r²SCAN+D3(BJ)-ATM gives Zn2Be2SeS3 (Cm) an electron effective mass of 0.40 m₀.
GGA-PBEsol predicts that Rb2SrCdAs2 (P-4m2) has an electron effective mass of 0.10 m₀.